First-principles data

compound, symmetry, case, method, remark, result
alpha-Al2O3, R-3c, "Mg on Al's site next to a vacancy of O, in its lowest form at each charge", DD-r2SCAN, not checked against measurements, "lowest principal value of the elastic dipole (positive if it expands the crystal) (charge +1, Fermi level at the valence band top) 4.0 eV; middle principal value of the elastic dipole (positive if it expands the crystal) (charge +1, Fermi level at the valence band top) 8.9 eV; highest principal value of the elastic dipole (positive if it expands the crystal) (charge +1, Fermi level at the valence band top) 14.5 eV"
B20 cobalt monosilicide, -, Li at the Co position (Li_Co), PBEsol, not checked against measurements, lowest principal value of the elastic dipole (positive if it expands the crystal) 2.0 eV; middle principal value of the elastic dipole (positive if it expands the crystal) 2.0 eV; highest principal value of the elastic dipole (positive if it expands the crystal) 4.7 eV